crystal & space group & system & theory & remark & result & expt. \\
\hline
orthorhombic Cr3C2 & - & - & r2SCAN & - & formation energy 0.0 eV per atom & formation enthalpy -0.182 eV/atom (orthorhombic, 298 K) \\
double perovskite La2MnTiO6 & - & - & HSE06 & - & calculated least direct gap 3.09 eV; calculated band gap with spin-orbit coupling 3.08 eV & - \\
Bi2Ga4S9 & #11 & - & a calculation of effective masses (r2SCAN on HSE06+D3's structure, without spin-orbit coupling) & - & holes' distance to the next band at their edge 0.08 eV & - \\
WSi & #129 & (001) surface & the study of adsorption in HSE06+D4 (starting from r2SCAN's structures) & - & adsorption energy of O by HSE06+D4 -0.44 eV & - \\
GdPt2Sn & #194 & (10-11) surface & r2SCAN & - & work function 3.3 eV & - \\
CdBeTe2 & Pna21 & interstitial Li & r2SCAN+rVV10 & may include the filling of a band & binding energy of one added Li atom -0.75 eV; voltage for one added Li atom -0.75 V & - \\
Cu2CdSnTeS3 & Cm & (010) surface & the study of adsorption in HSE06+D4 (starting from r2SCAN+rVV10's structures) & - & adsorption energy of O by HSE06+D4 1.87 eV; adsorption energy of S by HSE06+D4 0.12 eV; adsorption energy of O less that of S by HSE06+D4 1.747 eV & - \\
MgZr8 & #63 & (061) surface & PBEsol & - & surface energy 1.7 J/m² & - \\
ZnBeSe2 & #122 & (110) surface & r2SCAN & - & adsorption energy of whole H2 in r2SCAN -0.06 eV & - \\
Sr2PbO4 & #55 & - & r2SCAN & - & density 6.75 g/cm³; energy above competing phases -41 meV/atom; cohesive energy 4.81 eV/atom & - \\
Cs2UO4 & #139 & - & HSE06 & - & calculated least direct gap 3.80 eV & - \\
HfZrO4 & #115 & neutral V_O center, μ_O at the O-rich limit & r2SCAN & - & formation energy 6.2 eV & - \\
Ca4MnO5 & C2/m & (31-2) surface & r2SCAN+U & - & surface energy 0.8 J/m² & - \\
Cd7BeIn16Br32 & #12 & - & HSEsol & - & calculated band gap with spin-orbit coupling 2.45 eV; density 4.91 g/cm³; energy above competing phases 36 meV/atom & - \\
Tl2SeS & #69 & - & G0W0@r2SCAN & - & calculated excess of the least direct gap over the band gap by G0W0, before the exciton 0.62 eV & - \\
Zr6Cr7 & R-3m & - & PBEsol & - & net magnetic moment 0.0 μB per atom & - \\
Be8GaSn7As16 & #82 & (112) surface & r2SCAN & - & surface energy 0.9 J/m² & - \\
La2ScSi2 & P4/mbm & (110) surface & r2SCAN+rVV10 & - & surface energy 1.4 J/m² & - \\
Al2SiTe & #122 & - & r2SCAN+rVV10 & - & net magnetic moment 0.0 μB per atom & - \\
ZrBi & #194 & (10-13) surface & r2SCAN & perhaps lowered by a distortion & surface energy 0.8 J/m² & - \\
Tb2Ir2Be & #15 & - & r2SCAN & - & density 12.46 g/cm³; energy above competing phases 28 meV/atom; states at Fermi level 0.40 per eV per atom & - \\
Nd3Cu4Sn4 & #71 & - & r2SCAN & - & volume 22 Å³ per atom & - \\
Li2Y2Zn15 & R-3m & (0001) surface & r2SCAN & on the YZn3 side of (0001), next to Li, Y and Zn & energy of N2's fragments side by side in r2SCAN -1.42 eV & - \\
Sc2SnSb & #63 & He_i center & r2SCAN & - & binding energy of one added He atom -1.87 eV; volume that one added He atom takes up 8.8 Å³; change of the cell's net moment with one He atom added 0.00 μB & - \\